Calculated properties

Q: What does HSE give for an Er substitutional on Ga (Er(Ga)) in β-Ga2O3 (octahedral Ga site, neutral charge state)?
A: The Er-O bond length (3 nearest O atoms) is 2.13 Å, the Er–O stretching force constant for the 3 nearest O neighbors is 8.9 eV/Å², the Er–O distance (4th nearest O atom) is 2.23 Å, the bond-stretching force constant k between Er and its 4th closest O atom is 4.9 eV/Å², the 5th to 6th shortest Er–O interatomic distance is 2.26 Å and the k_stretch(Er–O) for the 5th–6th nearest O is 3.8 eV/Å².